Formula, Symmetry, Case, Theory, Remark, Result
HfLa₂PbO₆, P2₁/c, -, LDA, doubtful, harmonic average of the effective mass of holes over crystal directions 0.919 m_e
rocksalt silver(I) chloride, Fm3̄m, -0.8% strain applied along the [001] axis, PBE, -, strain energy per atom 0.108 meV atom⁻¹; σ_uniaxial (tensile > 0) -0.184 GPa
Hf₂CaBaO₆, I4̄2m, -, PBEsol, -, ρ_calc 7.752 g/cm³; mean nearest-neighbour distance 2.179 angstrom; a 5.710 angstrom; c 8.284 angstrom; average nearest-neighbor distance at the 6-coordinate Hf site 2.073 angstrom
PtCo₃Fe₂, Cmmm, (100) in-plane biaxial strain of +1.6%, PBEsol, -, largest Pt–ligand distance in the first coordination shell 2.863 angstrom; (100) out-of-plane strain -1.087 %
ZrHfN₂, P4/mmm, -, optB88-vdW, -, lowest zone-centre optic mode frequency (negative when imaginary) 170.8 cm^-1
Sn3Si5, Cm, -, PBEsol, -, ΔHf 0.11 eV atom⁻¹
LiYOS, P3m1, -, r2SCAN, -, cell volume per atom 17.7 Å3/atom
Ge2CO2, I-4m2, -2% biaxial strain in the (001) plane, PBE+D3(BJ), -, cell volume per atom 12.0 Å3/atom
Cd₄Zn₂Se₃Te₃, P3m1, -, HSE06@PBE, -, "calculated direct gap Eg,dir 0.893 eV"
ZnMgO₂, P3m1, -, MACE-MPA-0 (machine-learned potential), -, G_Hill 43.37 GPa; Hill-averaged Young's modulus 116.7 GPa; elastic stiffness constant C11 194.4 GPa; elastic stiffness constant C12 106.6 GPa; elastic stiffness constant C13 90.51 GPa; elastic stiffness constant C33 174.0 GPa
ScPdC2, P4/nmm, -, PET-OMat-S (machine-learned potential), -, ΔHf -0.11 eV atom⁻¹
MoWB₄, P3̄m1, (0001) in-plane biaxial strain of +2.4%, MACE-MPA-0 (machine-learned potential), -, strain energy per atom 20.47 meV atom⁻¹; mean biaxial stress (tension positive) 14.24 GPa
Ti₂CaBaO₆, P4/mmm, applied [110]–[001] shear of +2.25%, PBEsol, -, strain energy per atom 1.725 meV atom⁻¹; shear stress 2.077 GPa
Al2Sn, I4/mmm, -, PBE, -, cell volume per atom 20.8 Å3/atom
Ga₂PAs, Cm, (100) in-plane biaxial strain of -2%, PBEsol, -, cell volume per atom 20.7 Å3/atom
PdPtCo₂, Pmmm, FM ordering, LDA, -, net magnetization 1.10 μB/atom
Sn₂PbBaO₆, P4/mmm, (001) in-plane biaxial strain of -0.8%, PBE, -, cell volume per atom 14.2 Å3/atom
MoTiN₂, P6̄m2, (0001) in-plane biaxial strain of -1%, PBEsol, -, density of electronic states g(E) within roughly 0.2 eV on either side of the Fermi level 0.527 states/eV per atom; strain energy per atom 2.672 meV atom⁻¹; mean biaxial stress (tension positive) -4.115 GPa
hafnium disulphide, P4₂/nmc, -, PBE, -, cell volume per atom 20.6 Å3/atom
BeHgS₂, P4/mmm, -, PBEsol, -, ΔHf -0.03 eV atom⁻¹
In₄PN₃, P4̄3m, -, PET-OMat-S (machine-learned potential), -, ΔHf 0.08 eV atom⁻¹
GaY3N4, P-43m, -, AM05, -, calculated band gap Eg 0.41 eV
Zn₂CdMgSi₂O₈, C2, (010) in-plane biaxial strain of -1.5%, WC, -, electron effective mass 0.35 m_e
VTaN₂, P6̄m2, -, PET-OMAD-S (machine-learned potential), -, G_Hill 215.4 GPa; Hill-averaged Young's modulus 525.0 GPa; elastic stiffness constant C11 576.9 GPa; elastic stiffness constant C12 159.3 GPa; elastic stiffness constant C13 148.6 GPa; elastic stiffness constant C33 749.6 GPa